Computed values

compound & symmetry & case & method & remark & result \\
\hline
BiAsSe & Pnma & - & DFT-PBEsol & - & DOS within ~0.4 eV of EF 0.132 states/eV per atom \\
W4MoGe5Si5 & Cm & neutral silicon vacancy defect (site 3 of 5), pure-element reservoirs, 30-atom supercell & hybrid DFT (HSE06) & doubtful: it includes the strain energy of another functional's geometry & defect formation energy 2.7 eV \\
Mo3S3Se2Te & P3m1 & antimony-for-tellurium substitution, 1 out of 4 & r2SCAN+D3(BJ) & - & substitutional energy 0.9 eV \\
Mg3CdZn2O6 & Pmm2 & copper-for-zinc substitution (site 1 of 2), 1 out of 8 & hybrid DFT (HSE06) & - & substitutional energy 2.3 eV \\
Al4Te3SSe2 & Cm & - & DFT (r2SCAN) & - & polycrystalline shear wave velocity 1.751 km s⁻¹; Debye temperature from elastic constants 183.9 K \\
Ag2CuAl4 & Imm2 & - & r2SCAN+D3(BJ)-ATM & - & DOS within ~0.2 eV of EF 0.329 states/eV per atom \\
La3Ag2Zn(110) surface & P4/mmm & 5.3 Å thick layer & WC & - & workfunction 2.0 eV \\
Ti2MoPd(110) surface & Fm-3m & 6.6 Å thick layer & hybrid DFT (HSE06) & doubtful: it includes the strain energy of another functional's geometry & specific surface energy 2.5 J m-2 \\
RhCo2Al4 & R-3m & - & DFT (r2SCAN) & - & theoretical Eg 0.0 eV \\
Ti2ZnSb3 & P-4m2 & cadmium-for-zinc substitution, 1 out of 4 & hybrid DFT (HSE06) & - & substitutional energy 0.7 eV \\
lutetium scandate & Pnma & - & hybrid DFT (HSE06) & - & cell volume per atom 12 Å³/atom \\
cubic trivanadium silicide & - & beryllium-for-silicon substitution, 1 out of 8 & DFT-PBEsol & - & substitutional energy 2.3 eV \\
SrLaIr2Ga2 & P-3m1 & - & OFR2 & doubtful: it includes the strain energy of another functional's geometry & E_f -0.7 eV/atom \\
TaNb4VC3 & P3m1 & silicon-for-carbon substitution (next to 3 Nb and 3 V), 1 out of 12 & DFT (r2SCAN) & - & a 3.128 Å; c 14.71 Å; mean dopant-site bond length (CN = 6) 2.337 Å; lattice volume change on a per-atom basis 2.171 % \\
LaYSc2O6 & Pmn21 & neutral O vacancy (site 4 of 4), 40-atom cell, from the pure elements & hybrid DFT (HSE06) & - & defect formation energy 6.7 eV \\
γ-pentaniobium trisilicide & - & copper-for-silicon substitution, 1 out of 12 & r2SCAN+rVV10 & - & DOS within ~0.4 eV of EF 0.607 states/eV per atom \\
MgCd2S2Se(100) surface & Imm2 & 6.2 Å thick layer & HISS & - & theoretical minimum direct band gap 3.399 eV \\
ScGe2TaO8 & I-4 & neutral tantalum-on-germanium antisite defect (site 1 of 2), 24-site supercell & DFT (r2SCAN) & - & theoretical width of the largest electronic gap close to EF 3.558 eV; theoretical electronic gap between occupied and empty levels 0.209 eV \\
Mg2Cd3Se3Te2 & R3m & (11-20) surface, 8.8 Å film & HISS & doubtful: it includes the strain energy of another functional's geometry & specific surface energy 0.3 J m-2 \\
Al8C3N4 & R-3m & Mn substituting for Al (next to 1 C and 3 N), 1 in 24 & PBEsol+DMFT & - & largest screened d-shell local moment in the paramagnetic phase 4.308 Bohr magnetons; maximum instantaneous local moment of a d shell 4.378 Bohr magnetons \\
VSnPt2Se8 & C2/m & - & rVV10 & - & a 13.18 Å; cell parameter along the b axis 7.678 Å; c 5.455 Å; crystal density 7.170 g/cc; ⟨dNN⟩ 2.580 Å; cell angle beta (conventional cell) 90.51 ° \\
AgSbGa2S5 & - & tin-for-antimony substitution in a sheet, 1 out of 4 & hybrid DFT (HSE06) & - & theoretical electronic gap between occupied and empty levels 0.000 eV \\
Cd2OS(110) surface & I-42d & 7.7 Å thick layer & DFT-PBEsol & - & conduction band minimum below the vacuum level 4.8 eV \\
Mg2MnI6 & - & neutral I vacancy in a sheet, 36-atom cell & DFT-PBEsol & - & workfunction 3.7 eV \\
SbP & R3m & sheet, 5 layers & rVV10 & - & cleaving energy 0.8 J m-2 \\
Mg3Y4Ir & P4/mmm & calcium-for-yttrium substitution (14-fold site), 1 out of 16 & DFT (r2SCAN) & - & DOS within ~0.4 eV of EF 0.738 states/eV per atom \\
FeCo5Zn2(100) surface & I4/mmm & 5.9 Å thick layer & DFT (r2SCAN) & - & DOS within ~0.2 eV of EF 0.742 states/eV per atom; spin polarization around the Fermi energy -48.59 %; maximum site-projected spin moment 2.988 Bohr magnetons \\
CaPd2Sn & P63/mmc & neutral native calcium interstitial, pure-element reservoirs, 32-atom supercell & r2SCAN+rVV10 & - & defect formation energy 0.3 eV \\
CaPd2Au4 & I4/mmm & - & rev-vdW-DF2 & - & DOS within ~0.2 eV of EF 0.373 states/eV per atom \\
Pt12Pd3Ga & P4/mmm & neutral platinum vacancy defect (site 3 of 5), pure-element reservoirs, 32-atom supercell & DFT-PBEsol & - & defect formation energy 1.4 eV \\
Hf2TaIr(110) surface & P4/mmm & 6.9 Å thick layer & hybrid DFT (HSE06) & - & workfunction 4.4 eV \\
Mg2Cu3Ge & P63/mmc & - & WC & - & DOS within ~0.4 eV of EF 0.206 states/eV per atom \\